Calculated properties

| Formula | Space group | Method | Formation energy [eV/atom] |
|---|---|---|---|
| monoclinic C₁₁H₁₈BNO₅ | P2₁ | r²SCAN+rVV10 | -0.48 |